First-principles data

At the r²SCAN level, TiAlO3 in R3c shows a magnetization M of 0.2 Bohr magnetons per atom.

At the GGA-PBEsol level, manganese telluride (MnTe) in No. 194 (biaxially strained by -0.5% in the (0001) plane) shows a magnetization M of 0.0 Bohr magnetons per atom.

At the GGA-PBEsol level, barium titanium vanadium sulfide (Ba2TiVS6) in No. 164 (biaxially strained by -2% in the (0001) plane) shows a magnetization M of 0.0 Bohr magnetons per atom.

According to r²SCAN+rVV10, hafnium niobium titanium oxide (Hf2NbTiO8) in No. 111 (remark: doubtful: the run may have ended in a false, metastable or unconverged electronic or spin state) has a magnetization M of 0.0 Bohr magnetons per atom.